Computed values

crystal, space group, theory, main peak position of the TDDFT energy-loss function [eV]
BaMnSe2, Pnma, time-dependent r2SCAN, 23.0